A two-dimensional crystal of tetragonal FeTe (2 layers) was studied in PBE, where its electronic density of states near the Fermi level (within about 0.2 eV) equals 0.641 states/eV per atom, its spin polarization near EF equals 8.66 % and its maximum site-projected spin moment equals 1.982 Bohr magnetons.
cubic Au2InLu (Fm-3m) was studied in PBEsol, where its electronic density of states near the Fermi level (within about 0.2 eV) equals 0.415 states/eV per atom and its mean magnitude of the group velocity on the Fermi surface equals 9.043 10⁵ m/s.
trigonal C3HfTa2 (P-3m1) was studied in PBEsol, where its electronic density of states near the Fermi level (within about 0.2 eV) equals 0.275 states/eV per atom, its shear modulus (VRH average) equals 226.0 GPa, its VRH Young's modulus equals 547.1 GPa, its C11 equals 602.8 GPa, its C12 equals 147.2 GPa and its C13 equals 192.1 GPa.
Within RPBE, a thin film exposing the (110) face of AlFe (about 8 Å thick) is found to have an electronic density of states near the Fermi level (within about 0.2 eV) of 0.879 states/eV per atom, a spin polarization near EF of -56.20 % and a maximum site-projected spin moment of 2.073 Bohr magnetons.
Within PBEsol, the (1 0 0) surface plane of tetragonal CGe2Si3 (I-4m2) (7.2 Å film) is found to have an electronic density of states near the Fermi level (within about 0.2 eV) of 0.243 states/eV per atom.
Within PBE, the (1 0 0) surface plane of orthorhombic Ni3Sn (Pmmn) (8.5 Å film) (remark: doubtful) is found to have an electronic density of states near the Fermi level (within about 0.2 eV) of 1.030 states/eV per atom.
The (1 0 0) surface plane of tetragonal Co2Sb (P4/nmm) (5.6 Å film) was studied in PBEsol, where its electronic density of states near the Fermi level (within about 0.2 eV) equals 1.265 states/eV per atom, its spin polarization near EF equals -52.45 % and its maximum site-projected spin moment equals 1.391 Bohr magnetons.
tetragonal CoHfNiSi2 (I-4m2) was studied in LDA, where its electronic density of states near the Fermi level (within about 0.2 eV) equals 0.754 states/eV per atom and its maximum site-projected spin moment equals 0.000 Bohr magnetons.
Within AM05, the (1 0 0) surface plane of orthorhombic ordered NiGe0.5Si0.5 (Pmn21) (5.1 Å film) is found to have an electronic density of states near the Fermi level (within about 0.2 eV) of 0.533 states/eV per atom.
Within PBEsol, the (010) surface of YAlGe (Cmcm) (10.3 Å film) (remark: doubtful) is found to have an electronic density of states near the Fermi level (within about 0.2 eV) of 0.390 states/eV per atom.
Within PBEsol, ThCr2Si2-type BaP2Zn2 is found to have an electronic density of states near the Fermi level (within about 0.2 eV) of 0.049 states/eV per atom.
Within PBE+D3(BJ), monoclinic S6Sn2V (C2/m) is found to have an electronic density of states near the Fermi level (within about 0.2 eV) of 0.400 states/eV per atom, a spin polarization near EF of 82.33 % and a maximum site-projected spin moment of 1.045 Bohr magnetons.
Within WC, the (0 0 1) surface plane of Pt2Mo-type Ni2V (Immm) (3.8 Å film) is found to have an electronic density of states near the Fermi level (within about 0.2 eV) of 1.952 states/eV per atom.
The (0 1 0) surface plane of monoclinic ordered Zr0.5Ti0.5Si2 (P21/m) (7.3 Å film) was studied in PBEsol, where its electronic density of states near the Fermi level (within about 0.2 eV) equals 0.449 states/eV per atom.
The (0 0 1) surface plane of tetragonal N2NbTi (I41/amd) (4.3 Å film) was studied in PBEsol, where its electronic density of states near the Fermi level (within about 0.2 eV) equals 0.780 states/eV per atom.
The (100) surface of OsO2 (P42/mnm) (11.2 Å film) was studied in r2SCAN+rVV10, where its electronic density of states near the Fermi level (within about 0.2 eV) equals 0.456 states/eV per atom.